## Ni2SiO4 (Fd-3m, #227), biaxial ε∥ = +1%, (001) plane
r2SCAN results
remark: doubtful
effective mass of electrons: 1.32 mₑ

## high-temperature La2WO6, biaxial ε∥ = -2.25%, (001) plane
HISS results
effective mass of electrons: 1.39 mₑ

## BaAs3 (P2_1/c, #14)
PBEsol results
effective mass of electrons: 0.63 mₑ

## HfZrSeO5 (Pm, #6), -1.5% [010] uniaxial strain
rev-vdW-DF2 results
effective mass of electrons: 0.54 mₑ